Simulation summary

| Crystal | Space group | System | Functional | Remark | Result |
|---|---|---|---|---|---|
| Ir(Me-amd)(CO)2(g) + NH2(g) → Ir(CH3NC(CH2)NCH3)(CO)2(g) + NH3(g) | - | Me-amd: N,N'-dimethylacetamidinate | PW6B95-D3(BJ)//ωB97X-D3(BJ) | the same calculation in ωB97M-V missed its lab check on activation energies | ΔH‡ (298 K, doublet path, vs. separated reactants) 19.5 kJ/mol |
| orthorhombic ZrSi2 | Cmcm, orthorhombic | phosphorus trapped by the zirconium vacancy, P surrounded by 2 Si and 5 Zr, one Si atom transferred from the Si to the Zr sublattice | r²SCAN | not checked against measurements | vacancy trapping energy of interstitial phosphorus neglecting zero-point energy (positive when trapping is favorable) 2.41 eV; E_b of interstitial P to the vacancy (with ZPE, E_b > 0 for attraction) 2.40 eV |
| short-circuited Pt/o-Hf0.5Zr0.5O2/Pt heterostructure (polar Pca2_1 phase, all layers (111)-oriented) | - | 6 cation planes thick, ordered alloy, fcc Pt strained to fit the film, abrupt single-domain model, polarization counted from cubic fluorite, with 1/2 O added and 1/2 H added for each outermost cation at its top interface | TASK on r2SCAN+rVV10 geometries | not checked against measurements; an electrode reconstructed; such voltages were far off in lab checks, mostly with the wrong sign | top-minus-bottom electron barrier asymmetry at D = 0, expressed as a voltage 0.51 V |
| initially bare (110)-oriented GaAs after a surface uptake of 8.9 × 10¹⁴ HCl/cm² | - | removal of one surface atom as AsCl3(g), surface area of 1.35 nm² per cell | HSE06//r2SCAN+rVV10 | not checked against measurements; a rebuilt layer, which a real surface needn't reach; an upper bound | removal energy at the easiest site found, with any ligands taken from the surface 4.78 eV |
| ZnO (space group P6_3mc) doped with 5.9×10²⁰ cm⁻³ of B replacing 1.39% of the Zn atoms | - | periodically doped with neutral impurities, r2SCAN cell parameters from before doping, excluding SOC | TASK on r2SCAN geometries | not checked against measurements | zone-folding-corrected Fermi velocity ratio v_F(doped)/v_F(undoped band) 0.99; unfolded spectral weight at the Fermi level 97 %; proportion of the band's wavefunction weight on B sites at E = E_F 0.3 %; band weight on replaced host atom (undoped, at FS) 0.7 % |
| reaction 2 Ni(EtCp)2(g) + 9/2 [AlH(CH3)2]2(g) → Ni2Al3(s) + 6 Al(CH3)3(g) + 4 cyclo[C(CHCH3)CHCHCHCH](g) + 13/2 H2(g) | - | - | ωB97M-V with measured sublimation enthalpies and rev-vdW-DF2's formation energy of the solid | this method missed its lab check | heat of reaction at 298 K (ΔH) 2.86 eV |
| HfO2-on-silicon system with (001) substrate orientation | - | Si atom (bonded to 1 O at 1.74 Å and 2 Si at 2.42 to 2.43 Å; 0.0 Å from the defect's centre; 0.1 Å into the Si from the interface) at a Si dangling bond (backed by two Si and one O) (charge -1; 0.1 Å into the Si from the interface) in a stack | r2SCAN ΔSCF on HSE06 geometries | atoms' shifts narrowly missed their lab check; one small model of the interface; the frozen core made Si's shifts 12% too large in test molecules | Si 2p core-level binding-energy shift ΔE_B from the average peak position inside the pristine silicon -0.25 eV |
| clean In-adatom InN(0001)-(2×2) surface | - | neutral Sb atom on N's site, A = 1.30 nm² per surface cell | HSE06-D3(BJ)//r2SCAN+rVV10 | r2SCAN+rVV10 missed its lab check; includes a rearrangement of the surface; its electronic state is in doubt | E_seg(6→2), negative = favourable -1.99 eV |
| fluorinated m-HfO2(-111) at a coverage of 18.3 F atoms nm⁻² | - | N atom (bonded to 2 C and Si) of intact adsorbed SiH(NMe2)3, adsorbate coverage of 0.76 per nm² | PBEsol ΔSCF on r2SCAN+rVV10 geometries | its lab check passed, but had no case like this; the surface is metastable, as it has a lower form; a bond of the surface opens | N 1s core ionization energy (relative to the vacuum level of the surface with no adsorbate, calibrated using one experimental peak) 406.73 eV |
| bixbyite In2O3 | - | complex of molybdenum replacing indium and gallium replacing indium, lowest-energy configuration for each charge state | HSE06 | not checked against measurements | lowest diagonal component of the elastic dipole tensor in its principal axes, for charge state +3 and a Fermi level at the valence band edge (positive if it swells the crystal) -9.2 eV; middle principal elastic dipole moment at charge +3, Fermi level at VBM (sign convention: positive expands the crystal) -6.0 eV; P_1 in the +3 charge state for E_F = E_v (elastic dipole principal values ordered P_1 ≥ P_2 ≥ P_3, positive for dilatation of the crystal) -3.2 eV |
| diffusion of subsurface N toward the Al-terminated Al3Ta(110) surface | - | weakest-bound of 3 N adatoms per supercell (4.3 atoms/nm²), from its preferred site 2.15 to 5 Å below the surface to its preferred subsurface site in the top 2.15 Å, others still adsorbed | RPBE on rescaled rev-vdW-DF2 geometries | not checked against measurements | overall energy barrier without zero-point correction 0.56 eV |
| NH3-facilitated water attack on cluster-modeled SiCN (Si(CH2SiH3)(OH)2-NHSiH3) with Si-N bond rupture in an aqueous medium | - | 3 additional explicit water molecules, 1 M etchant, associative pathway, not the lowest path found | ωB97M-V/C-PCM//B3LYP-D4 | this method missed its lab check; ωB97M-V's Si-N barriers are far below those from measured etch rates | Gibbs free energy of activation ΔG‡ at 25 °C for the greatest climb from the reactants or any previously reached minimum 91.6 kJ/mol |
| OH over fluorinated c-Y2O3(111) (bixbyite, 9.3 F per nm²) | - | 0.52 intact molecules per nm² | r2SCAN+rVV10 | not checked against measurements; a self-trapped state could be lower; the gap nearly closes, so it's sensitive to the cell and method; one of several forms of this termination; a bond of the surface opens | binding energy to the surface (negative if bound) -1.52 eV |
| amorphous Ga-Zn oxide (Ga:Zn = 1:5) | - | Zn atom (bonded to 4 O at 1.92 to 2.05 Å), defect-free, quenched sample 3 | HSE06 on r2SCAN geometries | such values missed their lab check; a learned potential made the glass | C_Q(⁶⁷Zn) -19.8 MHz |
| zinc blende Si0.5Ge0.5 | F-43m, cubic | chromium replacing silicon, an ordered alloy, charge -1, spin 3/2, about C3v symmetry, nucleus: Si with 4 Ge at 2.37 to 2.41 Å, 3.87 Å from the atom with the most spin, mean of 3 alike | HSE06 | may be spin-contaminated; the isotropic part lacks core polarization | weakest principal silicon-29 hyperfine coupling -3.08 MHz; intermediate-magnitude principal value of the ²⁹Si hyperfine tensor -3.88 MHz; largest-magnitude principal component of A(²⁹Si) -4.15 MHz |
| adsorbate-free InAs(001)-β2(2×4) | - | reaction PH2C(CH3)3(g) → PHC(CH3)3* + H* (dissociative adsorption) at the two atoms of one dimer (bare As and bare As), top-layer dimer, 2.96 nm² cell | r2SCAN+rVV10 | the adsorbed state is at another site | zero-point correction to E_a from the adsorbed state -0.12 eV; change in the pre-reaction adsorption energy on including ZPE 0.02 eV |